DFT results

* Al5Cd2 (space group I4/mmm, #139): DFT (LDA) DOS near EF (about ±0.4 eV) 0.388 states/eV per atom
* ordered CuHf0.5Zr1.5 (space group Cm, #8): DFT (r2SCAN) DOS near EF (about ±0.4 eV) 0.923 states/eV per atom
* VTeSe, vanadium-site Ta (Ta_{V}) in a sheet, with 25% tantalum: LDA (VWN) DOS near EF (about ±0.4 eV) 0.759 states/eV per atom, spin polarisation near the Fermi level -4.77 %, total spin magnetic moment of the cell 2.137 μ_B, largest single-site spin moment (m_max) 0.524 μ_B
* Sn3SiGe4 (space group P3m1), Sb substituting for Ge (site 4 of 4), 6.25% Sb: DFT-PBE DOS near EF (about ±0.4 eV) 0.144 states/eV per atom
* BaPtZnGa (space group R3m), neutral Ga-on-Pt antisite, 32-atom cell: DFT (r2SCAN) (remark: doubtful) DOS near EF (about ±0.4 eV) 0.508 states/eV per atom
* WNbO4 (space group P-6m2, #187), neutral O vacancy defect (Vac_{O}) (next to 3 W), supercell of 24 atoms: PBE+D3(BJ) (remark: doubtful) DOS near EF (about ±0.4 eV) 0.348 states/eV per atom
* ordered TiSi0.5Ge0.5 (space group C2/m, #12), neutral Ti-on-Ge antisite defect (Ti_{Ge}), +2.4% biaxial strain in the (001) plane of the ordered structure, 36-atom supercell: DFT-PBE DOS near EF (about ±0.4 eV) 0.720 states/eV per atom
* covellite CuS (space group P63/mmc): LAK DOS near EF (about ±0.4 eV) 0.298 states/eV per atom
* shandite-type Sn2Ni3S2 (space group R-3m, #166), Sn-site As (As_{Sn}) (8-fold site), with 12.5% arsenic: DFT (LDA) (remark: doubtful) DOS near EF (about ±0.4 eV) 0.480 states/eV per atom
* PdNi (space group R-3m): DFT-PBEsol DOS near EF (about ±0.4 eV) 1.472 states/eV per atom, spin polarisation near the Fermi level -60.51 %, largest single-site spin moment (m_max) 0.803 μ_B
* Pt6Ge2Si (space group P31m, #157), neutral Ge vacancy defect (Vac_{Ge}), supercell of 27 atoms: vdW-DF-cx DOS near EF (about ±0.4 eV) 0.378 states/eV per atom
* Ir3PdSi8 (space group Cmmm, #65): DFT-PBE DOS near EF (about ±0.4 eV) 0.271 states/eV per atom
* SrSbBi (space group P4/nmm, #129): DFT-PBEsol DOS near EF (about ±0.4 eV) 0.410 states/eV per atom
* BiRb3 (space group P6_3/mmc, #194), neutral Rb vacancy defect (Vac_{Rb}) (11-fold site), supercell of 24 atoms: PBE+D3(BJ) (remark: doubtful) DOS near EF (about ±0.4 eV) 0.362 states/eV per atom
* ordered Ta0.5Nb0.5C (space group P-6m2, #187), C-site P (P_{C}), with 25% phosphorus: WC DOS near EF (about ±0.4 eV) 0.457 states/eV per atom
* MoSiC2 (space group P3m1, #156): DFT (r2SCAN) DOS near EF (about ±0.4 eV) 0.392 states/eV per atom
* ordered Sn0.125Si0.875 (space group P3m1, #156): DFT (r2SCAN) DOS near EF (about ±0.4 eV) 0.070 states/eV per atom
* Al2CuCo (space group Cmmm, #65): DFT (r2SCAN) (remark: doubtful) DOS near EF (about ±0.4 eV) 0.590 states/eV per atom
* MgAg (space group R-3m): DFT-PBE DOS near EF (about ±0.4 eV) 0.295 states/eV per atom, orientationally averaged unscreened plasma frequency 8.422 eV, unscreened plasma energy in the basal plane 8.457 eV, Drude plasma frequency for light polarized along c 8.351 eV, ρ × λ (directional average) 9.299 10⁻¹⁶ Ω m², basal-plane ρλ 9.204 10⁻¹⁶ Ω m²
* PtIrSi2 (space group P2_1/m, #11), Ir-site Ag (Ag_{Ir}), 1/8 substitution: DFT-PBEsol DOS near EF (about ±0.4 eV) 0.189 states/eV per atom
* pyrite-type copper disulfide, S-site Se (Se_{S}), with 6.25% selenium: DFT-PBEsol DOS near EF (about ±0.4 eV) 0.497 states/eV per atom
* ordered Mg1.5Zn0.5In (space group P-62m, #189), neutral B interstitial (B_{i}), supercell of 36 atoms: r2SCAN+SOC DOS near EF (about ±0.4 eV) 0.367 states/eV per atom
* palladium silicide (space group P-62m, #189), Si-site Al (Al_{Si}) (site 2 of 2), with 16.7% aluminum: rev-vdW-DF2 DOS near EF (about ±0.4 eV) 0.296 states/eV per atom
* W2NbCN2 (space group P-6m2, #187), W-site Bi (Bi_{W}), at a (0001) biaxial strain of -2.4% (ordered structure's axes), site fraction 1/8: DFT (LDA) DOS near EF (about ±0.4 eV) 0.293 states/eV per atom